{"formula": "AlB2-type vanadium diboride", "case": "-1.5% uniaxial deformation along [0001]", "xc": "N12", "density of states within about 0.2 eV of the Fermi level [states/eV per atom]": 0.409, "mean Fermi velocity [10⁵ m/s]": 4.705, "energy relative to the unstrained cell [meV/atom]": 2.869, "uniaxial stress, positive in tension [GPa]": -7.855}
{"formula": "BaAuAs", "sg": "P-6m2, hexagonal", "xc": "LDA", "density of states within about 0.2 eV of the Fermi level [states/eV per atom]": 0.267, "mean Fermi velocity [10⁵ m/s]": 2.620}
{"formula": "TaAl", "sg": "P63/mmc, hexagonal", "xc": "vdW-DF2", "density of states within about 0.2 eV of the Fermi level [states/eV per atom]": 0.506, "mean Fermi velocity [10⁵ m/s]": 5.572, "Drude plasma energy (mean over directions) [eV]": 5.096, "Drude plasma energy (in the basal plane) [eV]": 5.758, "Drude plasma energy (along c) [eV]": 3.406, "resistivity times mean free path, ρλ (mean over directions) [10⁻¹⁶ Ω m²]": 11.69}
{"formula": "Ag2InAuSn2", "sg": "P-4m2, tetragonal", "xc": "r2SCAN", "density of states within about 0.2 eV of the Fermi level [states/eV per atom]": 0.361}